Within rev-vdW-DF2, cyclo[C(C(CH)(CH3))CCHC(CH3)(O)CHCH]* on Ru(10-11) is found to have a shortest adsorbate-to-substrate C–Ru bond distance of 2.05 Å, a shortest adsorbate-to-substrate O–Ru bond distance of 2.07 Å, a longest C–C bond in the adsorbed species of 1.53 Å and an intra-adsorbate C–O bond length of 1.48 Å. Within HSE06 hybrid DFT, chromium incorporated on the silicon sublattice (CrSi) in 3C-carborundum (space group F-43m, #216) (in its lowest form at each charge) (remark: not checked against measurements) is found to have a formation energy change ΔE_form of the defect in charge state 0 for a -1.5% hydrostatic change in cell volume of 62 meV, a formation energy change ΔE_form of the defect in charge state 0 for a +1.5% hydrostatic change in cell volume of -61 meV, a formation energy shift for q = 0 under -2% in-plane biaxial strain on (001), energetically preferred orientation of 94 meV, a formation energy shift for q = 0 under +2% in-plane biaxial strain on (001), energetically preferred orientation of -121 meV, a strain-induced shift in formation energy for the lowest-energy defect orientation, uniaxial stress along [110], -1% strain, q = 0 of 26 meV and a strain-induced shift in formation energy for the lowest-energy defect orientation, uniaxial stress along [110], +1% strain, q = 0 of -31 meV. One C atom captured by the Co monovacancy in CoSi (cobalt monosilicide) (space group P213, #198) was studied in RPBE on rescaled r²SCAN geometries (remark: not checked against measurements), where its common logarithm of the vacancy content per matrix atom that puts half of the C in C–vacancy complexes at 100 °C equals -9.0, its common logarithm of the vacancy content per matrix atom that puts half of the C in C–vacancy complexes at 400 °C equals -5.2 and its common logarithm of the vacancy content per matrix atom that puts half of the C in C–vacancy complexes at 800 °C equals -3.5. isolated Ru(ads) on biaxially strained Cu(110) (ε = −1.5%, compressive) was studied in r²SCAN+rVV10 (remark: this method missed its lab check on metal adatoms), where its E_ad, free-atom reference (negative for exothermic adsorption) equals -4.413 eV. Within r²SCAN with semicore states, a Zn atom (bonded to 4 O at 1.92 to 2.02 Å) (the higher in coupling of 2 such) in amorphous InGaZnO4 quenched at 270 K/ps (defect-free, quenched sample 1) (remark: such values missed their lab check; a learned potential made the glass) is found to have a ⁶⁷Zn quadrupolar coupling constant C_Q of 22.3 MHz. Within B2GP-PLYP-D3(BJ)//ωB97X-D3(BJ), the electron-induced breakup of a free Ga(OH) molecule into atomic gallium, the OH⁺ cation and 2 outgoing electrons (remark: not checked against measurements) is found to have an E_th (thermochemical, 0 K) of 17.63 eV. Within r²SCAN on r²SCAN+rVV10 geometries, a Cl atom (in Cl3Ta; bonded to Ta; accepting an H bond from O; Cl-Ta 2.37 Å) of the adsorbed product of the step O-H* + O-TaCl4* → (O)2TaCl3* + HCl (earlier: TaCl5 binds at O-H and loses Cl as HCl) on amorphous SiO2 with a surface OH density of 4.1 nm⁻² (coverage 0.69 per nm²) (remark: one small patch, and a learned potential made the glass; the surface is metastable, as it has a lower form; the product may have lower forms) is found to have a Q_Bader of Cl (ground state) of -0.59 e, an atoms-in-molecules (AIM) charge on Cl with the core vacancy present and its charge counted of 0.08 e and a Bader electron gain ΔN of the adsorbate in response to core ionization (overestimates the transferred charge) of 0.22. Within PBEsol ΔSCF on r²SCAN+rVV10 geometries, an O atom (bonded to H and C; donating an H bond to O) of intact adsorbed HCOOH on amorphous Al2O3 with a surface OH density of 7.2 nm⁻² (coverage 0.90 per nm²) (remark: one small patch, and a learned potential made the glass; the surface is metastable, as it has a lower form; at best metastable, as a reacted form is lower; less sure, as electrons probably drifted into a level that the hole pulls down) is found to have an O 1s binding energy (referenced to the vacuum level of the adsorbate-free surface, calibrated to one measured line) of 539.52 eV and an oxygen 1s core-electron binding energy shift (ΔCEBE) from the same level in the substrate of 3.47 eV. Within r²SCAN+rVV10, a parallel bilayer of BN with its upper layer shifted 1/6 of the cell's long diagonal from Ab Ab stacking (under a vertical pressure of 0.5 GPa, sites lettered from the bottom, anions in capitals, Ab Bc is at 1/3) (remark: not checked against measurements) is found to have an energy (enthalpy) relative to Ab Bc stacking of 17.92 meV per unit cell, an interlayer separation measured between the facing planes of atoms of 3.386 Å and an electrostatic potential difference (vacuum above minus vacuum below) of 31.1 mV. the aqueous cleavage of the Si-O bond of Si(OH)2(O⁻)-OSiH3 (a cluster model of SiO2 in an alkali) by acid hydrolysis with H3O⁺ (3 further explicit waters, etchant at 1 mol/L, associative path) was studied in DLPNO-CCSD(T)/CBS//B3LYP-D4 plus ωB97M-V/SMD solvation (remark: this method missed its lab check; the change with temperature is unreliable), where its log10 of the reaction rate per bond in 1/s from the Eyring equation at 80 °C with 1 M etchant equals 0.2 and its log10 of the reaction rate per bond in 1/s from the Eyring equation at 160 °C with 1 M etchant equals 2.2. Within HSE06 hybrid DFT, germanium incorporated on the aluminum sublattice adjacent to silicon incorporated on the aluminum sublattice (GeAl–SiAl) in AlN (aluminium nitride) (in its lowest form at each charge) (remark: its two charges lie on unlike sites or axes; not checked against measurements) is found to have an ε(0/-2) − E_VBM at ΔV/V = -1.5% (hydrostatic) of 5.414 eV, an ε(0/-2) − E_VBM at ΔV/V = +1.5% (hydrostatic) of 5.284 eV, a CTL (0/-2) referenced to the valence band edge, -2% in-plane biaxial strain on (001) of 5.626 eV, a CTL (0/-2) referenced to the valence band edge, +2% in-plane biaxial strain on (001) of 5.010 eV, a CTL (0/-2) from the valence band edge at -1% strain, [100] uniaxial loading, most favourable orientation of 5.401 eV and a CTL (0/-2) from the valence band edge at +1% strain, [100] uniaxial loading, most favourable orientation of 5.286 eV. Within r²SCAN+rVV10//rev-vdW-DF2, scission of surface-bound SiF2(CH3)2 into surface-bound SiF2CH3 and CH3 on Mo(110) (remark: the same calculation in rev-vdW-DF2 missed its lab check; DFT didn't follow the whole path) is found to have an activation energy from the adsorbed reactant of 0.51 eV and an apparent activation energy relative to the gas-phase reactant of -0.08 eV. Within LAK, GaLi2Pd (space group F-43m, #216) (remark: not checked against measurements) is found to have a ballistic conductance per unit area across the (001) plane of 0.943 ×10¹⁵ S/m², a ballistic conductance per unit area across the (110) plane of 0.897 ×10¹⁵ S/m², a ballistic conductance per unit area across the (111) plane of 0.915 ×10¹⁵ S/m² and a ballistic conductance per area, mean over all planes of 0.917 ×10¹⁵ S/m². Within r2SCAN meta-GGA, layered hexagonal (held flat) Al0.75Sc0.25N with Y on 16.7% of the cation sites (stress-free, one quasi-random Al28Sc12Y8N48 cell) (remark: not checked against measurements) is found to have an energy above the wurtzite phase of 126.3 meV per formula unit. the dissociation of adsorbed NH into adsorbed H and N atoms on the Si-terminated (021) surface of C49-TiSi2 (lattice constants a < c < b) was studied in harmonic transition-state theory on optB88-vdW//rev-vdW-DF2 (remark: the same calculation in rev-vdW-DF2 missed its lab check on barriers), where its base-10 logarithm of the forward reaction rate constant in s⁻¹ at 200 °C equals 0.2, its base-10 logarithm of the forward reaction rate constant in s⁻¹ at 300 °C equals 2.5, its base-10 logarithm of the forward reaction rate constant in s⁻¹ at 400 °C equals 4.1 and its log₁₀(k_−1/s⁻¹), reverse step, per site with θ = 1 for each reacting adsorbate, T = 300 °C equals 0.6. Within HSE06 ΔSCF on r²SCAN+rVV10 geometries, a C atom (bonded to H, 2 C and Ru; one of 5 alike) of intact adsorbed (2,4-dimethylpentadienyl)(ethylcyclopentadienyl)ruthenium on HfO2(-111) (monoclinic, hydroxylated, 2.3 terminal OH nm⁻² + 2.3 bridging OH nm⁻²) (coverage 0.76 per nm²) (remark: not checked against measurements) is found to have a core-level C 1s binding-energy shift (relative to C bonded to H, 2 C and Ru in gaseous Ru(EtCp)(dmpd), 1.43, 1.43 and 2.19 Å from its heavy neighbours) of 0.04 eV.